According to PBEsol ΔSCF on r²SCAN+rVV10 geometries, a Cl atom (bonded to Si of the surface) of reacted SiMe3Cl (split into C3H9Si (on N) and Cl (on Si)) on beta-Si3N4 (10-10) (clean surface) (coverage 0.76 per nm²) (remark: not checked against measurements; other products may be lower) has a ΔBE(Cl 2p3/2) relative to gas-phase (CH3)3SiCl (Cl bonded to Si) of 0.05 eV. At the r²SCAN ΔSCF on r²SCAN+rVV10 geometries level, a Cl atom (in Cl3Ti; bonded to Ti, and to 2 W of the surface) of the adsorbed product of the step TiCl4 → TiCl3* + Cl* on p(2×1)-O/W(110) (0.5 ML, threefold hollow) (coverage 0.88 per nm²) (remark: not checked against measurements; the product may have lower forms) shows a BE(Cl 2p3/2) + Φ(adsorbate-free surface) − BE(Cl 2p3/2, Cl bonded to Ti in TiCl4 gas) of -2.09 eV, a Cl 2p3/2 BE shift, initial-state part (adsorbate-free surface WF added, reference: Cl bonded to Ti in gas-phase TiCl4) of 0.44 eV and an electronic relaxation part of the work-function-corrected chlorine 2p3/2 XPS shift vs. Cl attached to Ti in TiCl4 vapour (Φ of the adsorbate-free surface added) of -2.53 eV.